DFT results

Q: What does SevenNet-l3i5+D3(BJ) (machine-learned potential) give for I₂OS (space group P2₁/m)?
A: The mean atomic volume is 29.3 A^3/atom.

Q: What does DFT (r2SCAN) give for Zn5S2Se3 (space group Imm2) (+2.4% uniaxial strain along [010])?
A: The strain energy is 3.257 meV atom⁻¹ and the axial stress under uniaxial loading (tensile positive) is 2.014 GPa.